First-principles data

PBEsol on r2SCAN geometries gives interstitial Mg diffusion in titanium disilicide (TiSi2) (No. 70) (axes labelled in order of increasing length, a to c) (remark: not checked against measurements; a lower, disordered structure isn't counted) a diffusion barrier along [101] of 0.51 eV, a 3D migration barrier of 0.97 eV, a transition-state solution energy of Mg, highest saddle, vs. elemental bulk Mg of 4.54 eV, an energy of the true interstitial relative to the lowest-energy configuration, in which it occupies a host site of 0.42 eV and a direct interstitial hopping barrier (no intermediate substitutional configuration) of 0.92 eV. HSE06 hybrid DFT predicts that interstitial Fe in wurtzite GaN (P63mc) (charge +1, spin 3/2, about C3v symmetry, nucleus: Fe with 3 N at 2.11 Å and 6 Ga at 2.29 to 2.53 Å, part of the defect and with the most spin) (remark: transition-metal guests' couplings missed their lab check; the orbital term is left out, and may be large) has a principal component of the ⁵⁷Fe hyperfine tensor (smallest in absolute value) of -12.9 MHz, a principal component of the ⁵⁷Fe hyperfine tensor (second largest in magnitude) of -17.8 MHz, a largest-magnitude principal value of the ⁵⁷Fe hyperfine tensor of -17.8 MHz and a core-electron contribution to the iron-57 contact hyperfine constant of -29.2 MHz. ωB97M-V//ωB97X-D3(BJ) gives gaseous GeCl3(NH3) (name: amminetrichlorogermanium) (remark: not checked against measurements) an adiabatic IE of 6.47 eV. optB88-vdW//rev-vdW-DF2 gives the elementary step SiF2N(CH3)2* → N(CH3)2* + SiF2* on NiSi(111) with mixed Ni/Si termination (remark: not checked against measurements) a ΔEr (each adsorbed species calculated separately) of 0.21 eV.